With r²SCAN+rVV10, we obtain for indium germanium tin oxide glass (In0.64Ge0.18Sn0.18O1.68) (remark: a learned potential made the glass) a density (d) of 6.468 g cm⁻³, an elastic modulus of 114 GPa, an average cation coordination of 5.55, a mean bond distance of 2.086 Å and an energy of formation from the elements of -1.79 eV atom⁻¹.
With a learned potential, we obtain for silicon tantalum yttrium oxide glass (Si0.35Ta0.33Y0.32O2.005) a mass per unit volume of 5.144 g cm⁻³, a total atomic number density of 71.58 atoms/nm³ and a mean coordination of the cations of 5.409.
Calculations on zirconium strontium oxide glass (Zr0.63Sr0.37O1.63) with r²SCAN+rVV10 (remark: a learned potential made the glass) yield a density (d) of 4.978 g cm⁻³, an elastic modulus of 91.7 GPa, an average cation coordination of 6.29, a mean bond distance of 2.296 Å and an energy of formation from the elements of -3.53 eV atom⁻¹.
Calculations on Sb-Te-Sn-Se glass (29 at.% Te, 6 at.% Sn and 5 at.% Se, balance Sb) with r²SCAN+rVV10 (remark: a learned potential made the glass) yield a density (d) of 6.070 g cm⁻³, an elastic modulus of 28.1 GPa, a ⟨CN⟩ of 2.90, a mean bond distance of 2.904 Å and an energy of formation from the elements of 0.0310 eV atom⁻¹.
With r²SCAN+rVV10, we obtain for tantalum titanium zirconium yttrium oxide glass (Ta0.31Ti0.27Zr0.27Y0.15O2.08) (remark: a learned potential made the glass) a density (d) of 6.003 g cm⁻³, an elastic modulus of 117 GPa, an average cation coordination of 6.16, a mean bond distance of 2.079 Å and an energy of formation from the elements of -3.38 eV atom⁻¹.
Calculations on tin magnesium gallium indium oxide glass (Sn0.56Mg0.21Ga0.16In0.07O1.675) with r²SCAN+rVV10 (remark: a learned potential made the glass) yield a density (d) of 5.983 g cm⁻³, an elastic modulus of 135 GPa, an average cation coordination of 5.56, a mean bond distance of 2.048 Å and an energy of formation from the elements of -2.00 eV atom⁻¹.
With DFT-r2SCAN, we obtain for glassy Cu-Si (34 at.% Si, balance Cu) (remark: a learned potential made the glass) a density (d) of 6.719 g cm⁻³, a ⟨CN⟩ of 11.1, a mean bond distance of 2.536 Å and an energy of formation from the elements of 0.0734 eV atom⁻¹.
With r²SCAN+rVV10, we obtain for Se-Sb glass (28 at.% Sb, balance Se) (remark: a learned potential made the glass) a density (d) of 5.002 g cm⁻³, an elastic modulus of 18.3 GPa, a mean bond distance of 2.579 Å and an energy of formation from the elements of -0.0906 eV atom⁻¹.
Calculations on Se-Ge-As glass (22 at.% Ge and 20 at.% As, balance Se) with r²SCAN+rVV10 (remark: a learned potential made the glass) yield a density (d) of 4.241 g cm⁻³, an elastic modulus of 15.0 GPa, a ⟨CN⟩ of 2.62, a mean bond distance of 2.408 Å and an energy of formation from the elements of -0.126 eV atom⁻¹.
With r²SCAN+rVV10, we obtain for S-Se-Sb glass (32 at.% Se and 20 at.% Sb, balance S) (remark: a learned potential made the glass) a density (d) of 3.827 g cm⁻³, an elastic modulus of 15.6 GPa, a mean bond distance of 2.400 Å and an energy of formation from the elements of -0.0225 eV atom⁻¹.
With a learned potential, we obtain for Se-Te-Ga-Si glass (12.3 at.% Te, 10 at.% Ga and 8 at.% Si, balance Se) a mass per unit volume of 4.252 g cm⁻³, a total atomic number density of 32.03 atoms/nm³ and a ⟨r⟩ of 2.409.
With r²SCAN+rVV10, we obtain for Sb-S-Ge glass (32 at.% S and 19 at.% Ge, balance Sb) (remark: a learned potential made the glass) a density (d) of 4.922 g cm⁻³, an elastic modulus of 31.7 GPa, a ⟨CN⟩ of 2.96, a mean bond distance of 2.617 Å and an energy of formation from the elements of -0.0493 eV atom⁻¹.
With r²SCAN+rVV10, we obtain for Se-Te-Ge glass (23 at.% Te and 11 at.% Ge, balance Se) (remark: a learned potential made the glass) a density (d) of 4.634 g cm⁻³, an elastic modulus of 15.1 GPa, a ⟨CN⟩ of 2.27, a mean bond distance of 2.470 Å and an energy of formation from the elements of -0.00297 eV atom⁻¹.
With DFT-r2SCAN, we obtain for glassy Co-B-Hf (13 at.% B and 11 at.% Hf, balance Co) (remark: a learned potential made the glass) a density (d) of 9.731 g cm⁻³, a ⟨CN⟩ of 12.1, a mean bond distance of 2.511 Å and an energy of formation from the elements of -0.0316 eV atom⁻¹.
Calculations on Si28.3Ca12.7O38.3N20.6 glass with r²SCAN+rVV10 (remark: a learned potential made the glass) yield a density (d) of 2.844 g cm⁻³, an elastic modulus of 112 GPa, an average cation coordination of 4.66, a mean bond distance of 1.990 Å and an energy of formation from the elements of -2.44 eV atom⁻¹.
Calculations on Si34.5O58.3N7.2 glass with r²SCAN+rVV10 (remark: a learned potential made the glass) yield a density (d) of 2.335 g cm⁻³, an elastic modulus of 83.4 GPa, an average cation coordination of 3.97, a mean bond distance of 1.637 Å and an energy of formation from the elements of -2.69 eV atom⁻¹.
With r²SCAN+rVV10, we obtain for Te-Ge-Ag glass (20 at.% Ge and 19 at.% Ag, balance Te) (remark: a learned potential made the glass) a density (d) of 6.261 g cm⁻³, an elastic modulus of 30.5 GPa, a ⟨CN⟩ of 3.57, a mean bond distance of 2.786 Å and an energy of formation from the elements of 0.0315 eV atom⁻¹.
Calculations on glassy Co-B-W (33 at.% B and 11 at.% W, balance Co) with DFT-r2SCAN (remark: a learned potential made the glass) yield a density (d) of 9.916 g cm⁻³, a ⟨CN⟩ of 11.7, a mean bond distance of 2.376 Å and an energy of formation from the elements of 0.00522 eV atom⁻¹.
Calculations on aluminum yttrium hafnium oxide glass (Al0.52Y0.33Hf0.15O1.575) with r²SCAN+rVV10 (remark: a learned potential made the glass) yield a density (d) of 4.835 g cm⁻³, an elastic modulus of 122 GPa, an average cation coordination of 5.34, a mean bond distance of 2.051 Å and an energy of formation from the elements of -3.52 eV atom⁻¹.
With r²SCAN+rVV10, we obtain for titanium niobium germanium oxide glass (Ti0.46Nb0.3Ge0.24O2.15) (remark: a learned potential made the glass) a density (d) of 4.069 g cm⁻³, an elastic modulus of 85.1 GPa, an average cation coordination of 5.21, a mean bond distance of 1.905 Å and an energy of formation from the elements of -2.77 eV atom⁻¹.
With a learned potential, we obtain for aluminum yttrium silicon oxide glass (Al0.44Y0.29Si0.27O1.635) a mass per unit volume of 3.490 g cm⁻³, a total atomic number density of 77.58 atoms/nm³ and a mean coordination of the cations of 4.928.
With r²SCAN+rVV10, we obtain for tantalum aluminum oxide glass (Ta0.53Al0.47O2.03) (remark: a learned potential made the glass) a density (d) of 6.063 g cm⁻³, an elastic modulus of 115 GPa, an average cation coordination of 5.15, a mean bond distance of 1.897 Å and an energy of formation from the elements of -3.09 eV atom⁻¹.
Calculations on hafnium lanthanum silicon oxide glass (Hf0.6La0.3Si0.1O1.85) with r²SCAN+rVV10 (remark: a learned potential made the glass) yield a density (d) of 7.747 g cm⁻³, an elastic modulus of 115 GPa, an average cation coordination of 6.33, a mean bond distance of 2.205 Å and an energy of formation from the elements of -3.70 eV atom⁻¹.
Calculations on amorphous Ni53Y42Ta5 with DFT-r2SCAN (remark: a learned potential made the glass) yield a density (d) of 6.779 g cm⁻³, a ⟨CN⟩ of 11.6, a mean bond distance of 2.972 Å and an energy of formation from the elements of -0.249 eV atom⁻¹.
Calculations on Zr23.6Mg20.9O29.9N25.5 glass with r²SCAN+rVV10 (remark: a learned potential made the glass) yield a density (d) of 4.459 g cm⁻³, an elastic modulus of 129 GPa, an average cation coordination of 5.03, a mean bond distance of 2.108 Å and an energy of formation from the elements of -2.37 eV atom⁻¹.
With DFT-r2SCAN, we obtain for Zr4N glass (remark: a learned potential made the glass) a density (d) of 6.435 g cm⁻³, a ⟨CN⟩ of 11.2, a mean bond distance of 3.022 Å and an energy of formation from the elements of -0.607 eV atom⁻¹.
Calculations on hafnium zirconium aluminum silicon oxide glass (Hf0.45Zr0.29Al0.16Si0.1O1.92) with r²SCAN+rVV10 (remark: a learned potential made the glass) yield a density (d) of 6.714 g cm⁻³, an elastic modulus of 130 GPa, an average cation coordination of 5.90, a mean bond distance of 2.045 Å and an energy of formation from the elements of -3.54 eV atom⁻¹.
Calculations on amorphous Ge14Ga8Te78 with r²SCAN+rVV10 (remark: a learned potential made the glass) yield a density (d) of 5.455 g cm⁻³, an elastic modulus of 20.1 GPa, a ⟨CN⟩ of 2.62, a mean bond distance of 2.711 Å and an energy of formation from the elements of 0.00742 eV atom⁻¹.
With r²SCAN+rVV10, we obtain for amorphous Si oxynitride with 40% N (remark: a learned potential made the glass) a density (d) of 2.741 g cm⁻³, an elastic modulus of 153 GPa, an average cation coordination of 4.00, a mean bond distance of 1.681 Å and an energy of formation from the elements of -2.11 eV atom⁻¹.
With a learned potential, we obtain for amorphous Ge40Ga7Te32.9Se20.1 a mass per unit volume of 5.094 g cm⁻³, a total atomic number density of 33.43 atoms/nm³ and a ⟨r⟩ of 3.069.
Calculations on Si31.1Ca12.7O19.1N37.1 glass with r²SCAN+rVV10 (remark: a learned potential made the glass) yield a density (d) of 2.917 g cm⁻³, an elastic modulus of 139 GPa, an average cation coordination of 4.65, a mean bond distance of 2.016 Å and an energy of formation from the elements of -1.85 eV atom⁻¹.
With r²SCAN+rVV10, we obtain for Al31.8La6.7Ba6.3O37.5N17.7 glass (remark: a learned potential made the glass) a density (d) of 4.164 g cm⁻³, an elastic modulus of 113 GPa, an average cation coordination of 4.92, a mean bond distance of 2.194 Å and an energy of formation from the elements of -2.63 eV atom⁻¹.